Calculated properties

| Compound | Symmetry | Case | Method | Remark | Result |
|---|---|---|---|---|---|
| missing oxygen atom near the interface of o-HfO2(100) on a-SiO2 | - | 0.6 Å into the amorphous SiO2 from interface 1, at a site bonded to 1 Hf + 1 Si | HSE | one site in one model; shallow levels aren't counted; the carrier is trapped on other atoms nearby | stable charge with the Fermi level at the VBM of orthorhombic HfO2 2 e; stable charge with the Fermi level at the CBM of orthorhombic HfO2 -2 e |
| adsorbate-free Ta(110) surface | - | ordered monolayer of the phosphonic acid C8H19O3P (R-PO(OH)2 → RPO3H* + ½ H2, R = octyl) | r2SCAN+rVV10 on rev-vdW-DF2 geometries | this kind of calculation missed its lab check | packing density with the lowest energy per molecule (out of 3.72, 4.35 and 5.21) 3.72 molecules/nm² |
| zincblende InP | F-43m, #216 | V_{In}–N_{P} complex, charge -2, spin 1/2, about Cs symmetry, nucleus: P with 3 In at 2.52 to 2.53 Å, 3.99 Å from the atom with the most spin, mean of 2 alike | r2SCAN on HSE06 geometries | - | net spin on the atom (in its Voronoi cell) 0.027 electrons |
| BH3 adsorbed on the (211) face of rhodium with an existing adlayer of 1.7 acac/nm² | - | 1.78 nm² cell, acac: acetylacetonate | rev-vdW-DF2 | - | shortest bond from adsorbate B to surface Rh 2.10 Å; shortest bond from adsorbate H to surface Rh 1.82 Å; B-H bond length within the adsorbate 1.31 Å |
| rutile GeO2 | - | point defect Cu_{Ge}, charge -2, spin 1/2, about C2h symmetry, nucleus: O with 3 Ge at 1.87 to 1.90 Å, 4.44 Å from the atom with the most spin, mean of 4 alike | r2SCAN on HSE06 geometries | - | quadrupole coupling eQVzz/h of ¹⁷O 8.02 MHz; net spin on the atom (in its Voronoi cell) 0.004 electrons |
| non-crystalline In–Ga–Zn oxide with [In]:[Ga]:[Zn] = 3:1:1 | - | O atom (bonded to 2 In and 2 Zn; to 2 In and 1 Zn without the defect; 2.71 Å from the defect) at interstitial H (charge -1; as a hydroxyl; nearest metals Zn at 2.4 Å, In at 2.6 Å, Ga at 2.6 Å, In at 2.7 Å and In at 2.9 Å) | HSE06 on r2SCAN geometries | such values missed their lab check; a learned potential made the glass; metals trap two of the electrons, and in HSE06 such forms are almost never as stable as charge +1; includes a lasting rearrangement of the glass | quadrupole coupling C_Q of ¹⁷O -2.29 MHz |
| Ni3Si (nickel silicide) | Pm-3m, #221 | vacancy-mediated migration of silver, on Ni's site, paired with a vacancy of Ni, rich limits set by the pure elements or spontaneous vacancies, ignoring other compounds | PBEsol on r2SCAN geometries | the same calculation in r2SCAN missed its lab check; an upper bound; diffusion in real samples may be far faster | activation energy of diffusion with equilibrium vacancies (Ni-rich) 2.62 eV; activation energy of diffusion with equilibrium vacancies (Si-rich) 1.92 eV |
| MgZnO2 (magnesium zinc oxide) | Pmc2_1, #26 | point defect Mn_{Mg}, an ordered alloy, in the growth that favours it most, with chemical potentials relative to the elements of -0.68 eV for Mn and -2.66 eV for Mg | r2SCAN with HSE06 band edges | the host itself is unstable; the chemical potentials are unsure; an unsure finite-size correction; not checked against measurements | formation energy with Fermi level at valence band top (charge +3) -3.37 eV |
| NbSi2 (niobium silicide) | P6_222, #180 | point defect Mg_{Nb} | optB86b-vdW on r2SCAN geometries | not checked against measurements | solution energy (against bulk Mg and bulk Nb) 2.72 eV |
| gaseous Ir(dmae)2 | - | name: bis(2-dimethylaminoethoxo)iridium | G0W0@ωB97X-D3(BJ)//ωB97X-D3(BJ) | not checked against measurements | binding energy of occupied level 1 (counted from the highest, with levels of like energy grouped) 6.2 eV; binding energy of occupied level 2 (counted from the highest, with levels of like energy grouped) 6.3 eV; binding energy of occupied level 3 (counted from the highest, with levels of like energy grouped) 6.6 eV; binding energy of occupied level 4 (counted from the highest, with levels of like energy grouped) 6.8 eV; binding energy of occupied level 5 (counted from the highest, with levels of like energy grouped) 7.0 eV; binding energy of occupied level 6 (counted from the highest, with levels of like energy grouped) 8.6 eV |
| GaAl7N8 (gallium aluminum nitride) | Cm, #8 | point defect Ar_{i}, an ordered alloy | G0W0@r2SCAN + r2SCAN relaxation energies | the carriers may be the host's own; a lower state may be missing; an unsure finite-size correction; a charge may not be stable; the host's gap may be too narrow; not converged with the cell's size; not checked against measurements | transition level above valence band (+2/+1) 1.39 eV |
| hydroxyl-covered monoclinic HfO2(-111) with OH densities of 2.3 nm⁻² (terminal) and 2.3 nm⁻² (bridging) | - | C atom (bonded to 3 H and C; one of 8 alike) of intact adsorbed Hf(OiPr)4, coverage 0.57 per nm² | r2SCAN ΔSCF on r2SCAN+rVV10 geometries | its lab check passed, but had no case like this | core-level C 1s binding energy (from the vacuum level of the adsorbate-free surface, calibrated to one measured line) 289.52 eV |
| excess Ir atom in non-crystalline MgAl2O4 | - | charge +1, mean over cells | DD-PBE0 on r2SCAN geometries | not checked against measurements; a learned potential made the glass; a lower path may be missing | barrier to migrate 10 Å from its lowest site 2.96 eV |
| InGaZnO4:Ge (R3m) at a doping concentration of 4.9×10²⁰ cm⁻³ (4% of In replaced) | - | crystal with Ga and Zn in separate layers, periodic array of neutral dopants, at the undoped r2SCAN lattice, no spin-orbit coupling | LAK on r2SCAN geometries | not checked against measurements | Fermi level above the conduction band edge (undoped host with as many electrons in rigid bands) 0.762 eV; density of states at the Fermi level (undoped host with as many electrons in rigid bands) 1.2e+21 per eV per cm³ |
| isolated (0001)-oriented La2O3 film with 6 cation layers, taken from the hexagonal P-3m1 structure | - | indexed on a 3.9 × 3.9 × 6.1 Å cell, 2×2 cell, bare, doped with 1 Sc for La per 53 Å² cell, dopants in the second cation layer | LDA on r2SCAN+rVV10 geometries | the same calculation in r2SCAN+rVV10 missed its lab check | segregation energy from the film's middle (negative if favorable) -0.249 eV per Sc |
| aqueous-phase ligand exchange equilibrium [Ir(H2O)6]³⁺ + C6H5N3 ⇄ [Ir(C6H5N3)(H2O)5]³⁺ + H2O | - | ligand, in any protonation state: benzotriazole | PBE0-D3(BJ)/SMD//B3LYP-D4 with no outer waters | the same calculation in ωB97M-V/SMD missed its lab check; the method's mean absolute error on like measurements is 10.0 log units | log10 of the binding constant at 25 °C 11.2 |
| Ti2AlN | P63/mmc | interstitial C, most stable site, C takes a site of N and pushes that atom out, C next to 6 Ti, host N displaced off the lattice sites, C taken from diamond | r²SCAN | not checked against measurements; the lowest interstitial has a host atom off its site, which may take a high barrier to reach; in the undisturbed crystal it would dissolve less, bind to vacancies more strongly and perhaps move faster | solution energy (without zero-point energy) 0.35 eV |
| Ti(CH3)Cl3 + NH2 → Ti(CH2)Cl3 + NH3 (abstraction, gas phase) | - | - | CCSD(T)//ωB97X-D3(BJ) | the same calculation in ωB97M-V missed its lab check on transition metals' reaction enthalpies | reaction enthalpy at 298 K -31.4 kJ/mol |
| Co | P6_3/mmc, #194 | (0 1 -1 10) facet, unreconstructed, vicinal to (0001) | GGA-PBEsol | not checked against measurements | work function 4.8 eV |
| cubic BN (F-43m) with Si at 3.12% of the B positions and a dopant density of 2.7 × 10²¹ /cm³ | - | periodic array of neutral dopants, at the undoped r2SCAN lattice, no spin-orbit coupling | LAK on r2SCAN geometries | not checked against measurements | Fermi level above the conduction band edge 0.712 eV |
| *SiH4 + *F → *SiH3 + *HF on tetragonal MoSi2(112), Si-terminated, with 9.7 F/nm² preadsorbed | - | 1.24 nm² cell | harmonic transition-state theory on RPBE//rev-vdW-DF2 | the surface itself rearranges; the layer rearranges into a higher form than its reference, and a lower one may exist; may include a further rebuilding of the surface | log10 of the forward rate constant in s⁻¹ (200 °C, per site at unit coverages) -13.0; log10 of the forward rate constant in s⁻¹ (300 °C, per site at unit coverages) -8.6; log10 of the forward rate constant in s⁻¹ (400 °C, per site at unit coverages) -5.6; log10 of the backward rate constant in s⁻¹ (300 °C, per site at unit coverages) -1.3 |
| AlN(10-10) surface with each top-layer Al capped by one NH2 and each top-layer N by one H | - | band of the antisymmetric Al-N stretch of N bonded to three Al and Hf (3 modes per cell) at the reacting site after the step N-H* + N-Hf(NH2)3* → (N)2Hf(NH2)2* + NH3 (earlier: HfCl4 binds at N-H and loses Cl as HCl, then NH3 replaces the grafted group's Cl with NH2, releasing HCl (three times)), 0.9 nm² cell | rev-vdW-DF2 | not checked against measurements; the product may have lower forms | infrared intensity (per cell, field normal to the surface) 120 km/mol |
| wurtzite ZnO with Ga on 12.5% of the cation sites and compensating vacancies on 6.25% of the cation sites | - | stress-free, one quasi-random Zn39Ga6O48 cell, uniform polarization reversal through the layered hexagonal structure | r2SCAN+rVV10 | - | volume per cation site (at the transition state) 22.14 Å³; c/a ratio (at the transition state) 1.306; calculated band gap (at the transition state) 1.5 eV |
| nitrogen dangling bond with three Ga neighbours plus an added H atom, near the interface of Si3N4 grown on the polar faces of GaN | - | 1.0 Å into the GaN from interface 2, the N face, (000-1), of GaN against Si3N4 | r²SCAN | one site in one model; a nearby site is lower; a lower state of another sort isn't counted; a lower structure may be missing; a form with H as a separate proton is probably lower; not checked against measurements | binding energy (positive if bound) relative to a free H atom (charge 0 before and after) 4.14 eV; binding energy (positive if bound) relative to a free H atom (Fermi level at the VBM of GaN) 4.14 eV |